DFT results

MgO [Fm-3m], B on Mg's site next to Na on Mg's site, charge 0, atom: Na with 6 O at 2.15 to 2.24 Å and 1 B at 2.44 Å, part of the defect by r²SCAN ΔSCF (remark: such values missed their lab check, which had only other elements) → Na 1s core-level binding energy shift relative to substitutional Na on the Mg site in charge state -1 0.88 eV, initial-state contribution to the Na 1s core-level shift relative to substitutional Na on the Mg site in charge state -1 0.88 eV, final-state contribution to the Na 1s core-level shift relative to Na on the Mg site in charge state -1 0.00 eV